At the DFT-r2SCAN level, Ti2FeNiSb2 (R3m, no. 160) shows a CBM effective mass of 2.30 mₑ.
According to DFT-HSE06, CuMgF6 (R-3) has a largest magnitude of the magnetisation integrated over one Cu-centred atomic sphere of 0.60 Bohr magnetons and a largest magnitude of the magnetisation integrated over one F-centred atomic sphere of 0.19 Bohr magnetons.